First-principles data

compound  space group  system  theory  remark  result
the aqueous cleavage of the Si-Si bond of Si(OH)2-Si on an edge of a ten-atom cage cut from silicon and capped with H, as on a (100) face (a cluster model of silicon) by HF  -  3 further explicit waters, etchant at 1 mol/L, associative path  ωB97M-V/SMD//B3LYP-D4  this method missed its lab check; the vibrations don't confirm a saddle  maximum Gibbs energy rise from the reactants or any minimum to a later transition state at 25 °C 57.5 kJ mol⁻¹; common logarithm of the transition-state theory (TST) rate per bond per second in 1 molar etchant at 25 °C 2.7; log_10 of the per-bond second-order Eyring rate constant (M⁻¹ s⁻¹) at 25 °C in the dilute limit 2.7
single F-for-O substitution in an amorphous InGaZnO4 model obtained by cooling at 3 K ps⁻¹  -  -  HSE06  a learned potential made the glass; not checked against measurements; some sites trap no further electrons; some of its traps are shallow in r2SCAN, and may ionise in a larger cell  standard deviation over sites of the Fermi level at which charge states +1 and -1 have equal formation energy 0.24 eV
clean C54-TiSi2(001) surface  -  reaction Mo(C6H6)2 → C12H11Mo* + H* (by C-H scission), lateral cell area: 1.57 nm²  RPBE//r2SCAN+rVV10  r2SCAN+rVV10 missed its lab check on barriers; a lower, reacted state exists; the saddle may be that of another motion; the slab has a lower form  activation barrier from the adsorbed state 1.74 eV
gaseous MoBr  -  name: molybdenum monobromide  ωB97M-V//ωB97X-D3(BJ)  -  Mo 5s component of the MO hosting the attached electron after geometry relaxation of the anion 48 %; Mo 4d component of the MO hosting the attached electron after geometry relaxation of the anion 19 %; Br 4p component of the MO hosting the attached electron after geometry relaxation of the anion 12 %; residual weight of the relaxed anion's extra-electron orbital after projecting out the occupied free-atom shells 18 %; RMS radius of the excess-electron orbital in the relaxed anion 2.4 Å
pristine ruthenium (0001) substrate  -  C atom (in C2H3O; bonded to O and C, and to Ru of the surface) of reacted MeCHO (split into C2H3O (on Ru) and H (on Ru)), 0.99 nm⁻² coverage  r2SCAN on r2SCAN+rVV10 geometries  other products may be lower  ground-state q_Bader(C) 0.61 e; atoms-in-molecules (AIM) charge on C with the core vacancy present and its charge counted -0.26 e; adsorbate Bader electron gain in the core-hole state (overstates charge transfer) 1.08
clean (110) surface of tungsten  -  reaction Ru(tmm)(CO)3 → Ru(tmm)(CO)2* + CO* (Ru(tmm)(CO)3 = tricarbonyl(trimethylenemethane)ruthenium) at a full inhibitor layer of (dimethylamino)trimethylsilane (bound by SiMe3(NMe2) → SiC5H14N* + ½ H2; 2.0 per nm²), 1.48 nm² supercell, gas pressure 10 Pa  transition-state theory on r2SCAN+rVV10  not checked against measurements; from a constrained structure, not a true saddle; the inhibitors move aside, over an unknown barrier; the rate leaves out the wait in a deeper state, so may be far too fast; the top may be a constrained point on the way into the layer; with estimated vibrations  log10 of the site-normalized net reaction rate in s⁻¹ at 150 °C, with competing channels neglected -14.9; log10 of the site-normalized net reaction rate in s⁻¹ at 250 °C, with competing channels neglected -12.4; log10 of the site-normalized net reaction rate in s⁻¹ at 350 °C, with competing channels neglected -10.6
elementary step Al(C2H5)2* + RhCl3* → Al(C2H5)2Cl* + RhCl2* on Al/Rh-terminated RhAl(110)  -  -  harmonic transition-state theory on r2SCAN+rVV10//rev-vdW-DF2  the same calculation in rev-vdW-DF2 missed its lab check on barriers; no saddle, as the path falls straight to the products  common logarithm of the rate constant of the back reaction in s⁻¹ per site, at 300 °C and unit coverages 6.2
OH-terminated α-cristobalite SiO2(101) bearing 4.9 single Si–OH groups per square nanometer  -  C atom (in C9H17N2Zr; bonded to H, 2 C and Zr; one of 5 alike) of the adsorbed product of the step O-H* + ZrCp(NMe2)3 → O-Zr(C5H5)(NMe2)2* + HNMe2, 0.61 nm⁻² coverage  r2SCAN ΔSCF on r2SCAN+rVV10 geometries  not checked against measurements; the product may have lower forms  core-level C 1s binding-energy shift (relative to C bonded to H, 2 C and Zr in gaseous ZrCp(NMe2)3) 0.38 eV; initial-state part of the C 1s shift (relative to C bonded to H, 2 C and Zr in gaseous ZrCp(NMe2)3) 0.86 eV; final-state (screening) part of the C 1s shift (relative to C bonded to H, 2 C and Zr in gaseous ZrCp(NMe2)3) -0.48 eV
intact O2 molecule in the interstitial space of amorphous In–Ga–Zn oxide (In/Ga/Zn = 3/2/1)  -  void-edge site that at charge 0 holds triplet O2 bound end-on to In, O–In = 2.63 Å, distal O not bonded to a metal, Fermi energy at the conduction band bottom, O2 gas as reference  HSE06  a learned potential made the glass; not checked against measurements, and a related check on crystals missed; without dispersion; one site in one model  energy required to form the defect in charge state 0 1.01 eV; energy required to form the defect in charge state -1 0.00 eV; energy required to form the defect in charge state -2 -0.14 eV
4H-silicon carbide  -  Mg_Si-V_Si, 4H polytype, charge +1, spin 3/2, on the quasi-cubic site of Si and the quasi-cubic site of Si, about C1 symmetry, nucleus: Si with 4 C at 1.83 to 1.90 Å, 1.83 Å from the atom with the most spin  HSE06  a state with opposed spins is lower; the ground state is unsure  net unpaired spin inside the atomic Voronoi polyhedron 0.012 electrons; s contribution to the site's PAW-sphere spin magnetisation -0.004 electrons; Np↑ − Np↓ in the atom's PAW sphere -0.008 electrons; integrated d spin density inside the atomic PAW sphere 0.012 electrons
reaction in water with reactants Si(CH3)(OSiH3)3 and H3PO4 and products Si(CH3)(OSiH3)2(OP(O)(OH)2) and SiH3(OH)  -  solutes in molecular (undissociated) form, 1 M in pure water, implicit solvation only  PBE0-D3(BJ)/SMD//B3LYP-D4  checked against only a few measurements  free energy of reaction ΔGr (T = 25 °C) 9.1 kJ mol⁻¹
hydroxylated anatase TiO2(001) surface (4.7 terminal OH/nm²)  -  surface O atom (bonded to H and Ti, and to In of the adsorbate; donating an H bond to O; level with the adsorbate-free surface's top heavy atom) beside the adsorbed product of the step O-H* + InMe3 → O-InMe2* + CH4, 0.78 nm⁻² coverage  r2SCAN+rVV10  the real surface's full reconstruction is left out; the product may have lower forms  internuclear distance of the oxygen-hydrogen bond 1.01 Å; internuclear distance of the oxygen-titanium bond 1.85 Å; length of the O-In bond to the adsorbed species 2.29 Å; H···A contact length of the donated hydrogen bond (A = O) 1.54 Å
beta-silicon nitride  -  Ga_Si center, charge 0, spin 1/2, about Cs symmetry, nucleus: Si with 4 N at 1.72 to 1.77 Å, 1.77 Å from the atom with the most spin, mean of 2 alike  DD-PBE0 on HSE06 geometries  the isotropic part lacks core polarization  ²⁹Si a_iso 25.5 MHz; anisotropic part b of the silicon-29 hyperfine interaction (where A∥ = a + 2b) 0.20 MHz
bare Si(111), with adatoms and rest atoms (2×2)  -  -  HSE06 ΔSCF on r2SCAN+rVV10 geometries  the real surface's full reconstruction is left out  binding energy Eb of the 2p3/2 level of interior silicon approximately 4 Å deep (with respect to the vacuum level, aligned to one measured peak) 104.10 eV
Ni2Al3  P-3m1  Ni-Al divacancy  r²SCAN  this method missed its lab check on diffusion in compounds  effective defect formation energy in the stoichiometric compound at 300 °C 3.14 eV
a-Al2O3 slab with 7.2 surface OH per nm²  -  reaction [CH3O3S]* + MoO2Cl2 → Cl* + [CH3O3S]MoO2Cl at a full inhibitor layer of methanesulfonic acid (bound by MeSO3H + OH* → CH3SO3* + H2O; 3.6 per nm²), lateral cell area: 1.11 nm²  r2SCAN+rVV10  not checked against measurements; one patch of a glass that a learned potential made; the slab has a lower form  reaction energy from the separated reactants to the separated products 0.95 eV
the gas-phase dissociation In(OH)3 → In(OH)2 + OH  -  -  B2GP-PLYP-D3(BJ)//ωB97X-D3(BJ)  not checked against measurements  BDE at 0 K 3.49 eV
amorphous In-Ga oxide (In:Ga = 3:1)  -  O atom (neighbours In at 2.12 Å (which has 5 O), In at 2.17 Å (6 O), In at 2.17 Å (5 O)), defect-free, quenched sample 3, 1 eV broadening, energy scale calibrated to ZnO's measured peak  r2SCAN with half a core hole  not checked against measurements; a learned potential made the glass  cross section at the 1st of 4 maxima in the O K-edge NEXAFS spectrum 1.34 Mb; X-ray absorption cross-section σ at the 2nd of 4 O K-edge peaks 0.85 Mb; peak absorption cross section σ_peak at the oxygen K edge (3rd peak out of 4) 0.75 Mb; oxygen K-edge X-ray absorption cross section at peak 4 of 4 0.42 Mb
the reaction SiCl2F* → SiClF* + Cl* on Si-terminated tetragonal WSi2(112)  -  -  rev-vdW-DF2  not checked against measurements  reaction energy with each species adsorbed separately -0.31 eV
monoclinic ZrO2  P21/c  N on O's site next to a vacancy of O, charge 0, spin 1/2, on the O site with 4 Zr at a mean 2.21 Å and the O site with 3 Zr at a mean 2.09 Å, about C1 symmetry, nucleus: Zr with 6 O at 2.04 to 2.27 Å, with the most spin  r2SCAN on HSE06 geometries  hardly checked against measurements for such a metal; the orbital term is left out, and may be large; the isotropic part lacks core polarization; in a test radical the isotropic part was over 25% off the all-electron value  b(⁹¹Zr) (axial hf coupling, A∥ = a + 2b) -13.8 MHz
the gas-phase abstraction Ni(acac)2 + OH → Ni(CH3C(O)CHC(CH2)O)(acac) + H2O  -  acac: acetylacetonate  ωB97M-V//ωB97X-D3(BJ)  this method missed its lab check on transition metals' reaction enthalpies; a ground state's spin is unsure  enthalpy change from reactants to products at 298 K -95.7 kJ mol⁻¹; reaction free energy ΔG at 100 °C and 1 bar -97.7 kJ mol⁻¹; reaction free energy ΔG at 200 °C and 1 bar -98.5 kJ mol⁻¹; reaction free energy ΔG at 300 °C and 1 bar -99.4 kJ mol⁻¹; reaction free energy ΔG at 400 °C and 1 bar -100.4 kJ mol⁻¹
monoclinic P21/c HfO2 with 6.25% Si substitution on the cation sublattice and 1.56% uncompensated vacancies on the O sublattice  -  zero stress, one Hf30Si2O63 special quasirandom structure (SQS)  HSE06 on r2SCAN+rVV10 geometries  not checked against measurements  relative energy with respect to the ferroelectric Pca2_1 phase -73.9 meV per formula unit
polar orthorhombic (Pca21) HfO2  -  (001) film at -2% biaxial strain, uniform polarization reversal with the polar and spacer layers swapping roles  PBEsol  not checked against measurements  energy barrier for polarization reversal 83.0 meV per formula unit; ½ΔP on switching, c-axis component 60.4 μC/cm²
C  Fd-3m  vacancy of C, charge -2, spin 1, about C3v symmetry, nucleus: C with 3 C at 1.49 to 1.50 Å, with the most spin, mean of 3 alike  r2SCAN on HSE06 geometries  -  net unpaired spin inside the atomic Voronoi polyhedron 0.520 electrons